r2SCAN meta-GGA predicts that UCs2Te3O12 in R-3m has an electrons per atom (filled shells, Te 5s) of 0.8, a band centre from the Fermi level (filled shells, Te 5s) of -11.12 eV, an electrons per atom (filled shells, Te 5p) of 1.2, a band centre from the Fermi level (filled shells, Te 5p) of -7.76 eV, an electrons per atom (filled shells, O 2p) of 4.8 and a band centre from the Fermi level (filled shells, O 2p) of -4.53 eV.
r2SCAN meta-GGA gives Sn3RhLa in P2/m an electrons per atom (filled shells, La 5d) of 2.1, a band centre from the Fermi level (filled shells, La 5d) of -2.08 eV, an electrons per atom (filled shells, La 4f) of 0.1, a band centre from the Fermi level (filled shells, La 4f) of -1.48 eV, an electrons per atom (filled shells, Rh 4d) of 8.5 and a band centre from the Fermi level (filled shells, Rh 4d) of -2.38 eV.
r2SCAN meta-GGA predicts that ZnPtPd14 in Amm2 has a states at the Fermi level of 1.19 per eV per atom.
r2SCAN meta-GGA predicts that V2CrFe in Fm-3m has a states at the Fermi level of 0.51 per eV per atom.